hexagonal InTaS2 (P-6m2), wavelength: 633, thickness: 10; r2SCAN, for the best-conducting or the mean polarisation; energy of the lowest-lying plasmon mode for the most conducting or the mean polarization: 20.41 eV
orthorhombic PdGe2 (Pnnm), wavelength: 633, thickness: 10; PBEsol, for the best-conducting or the mean polarisation; energy of the lowest-lying plasmon mode for the most conducting or the mean polarization: 16.56 eV